With r²SCAN+D3(BJ), we obtain for orthorhombic ordered Ge$_{0.5}$Si$_{0.5}$O$_2$ (No. 65) a formation energy of -2.38 eV per atom.
With r²SCAN, we obtain for trigonal Mg$_3$CdZn$_2$Se$_6$ (No. 156) an electron effective mass of 0.16 electron masses.